rev-vdW-DF2 run on elementary step SiBr2I* + * → SiBr2* + I* on C54-TiSi2(111) with Si termination finished: Si-I distance in the transition state (breaking bond) = 3.21 Å, magnitude of the transition state's imaginary frequency (rigid slab) = 34 cm-1, net Bader charge on the adsorbate in the transition state = -0.58 e, zero-point correction to the forward barrier = -0.01 eV
rev-vdW-DF2 run on cleavage of iodine from surface-bound SiBrI, with SiBr and I both staying adsorbed, on tetragonal MoSi2(112) terminated by silicon finished: Si-I distance in the transition state (breaking bond) = 2.63 Å, magnitude of the transition state's imaginary frequency (rigid slab) = 15 cm-1, net Bader charge on the adsorbate in the transition state = -0.28 e, zero-point correction to the forward barrier = -0.01 eV
rev-vdW-DF2 run on cyclo[CH(SiI3)CHCHCHCH]* → cyclo[CH(SiI2)CHCHCHCH]* + I* on Ni/Si-terminated NiSi(111) finished: Si-I distance in the transition state (breaking bond) = 3.07 Å, magnitude of the transition state's imaginary frequency (rigid slab) = 24 cm-1, net Bader charge on the adsorbate in the transition state = -2.09 e, zero-point correction to the forward barrier = -0.03 eV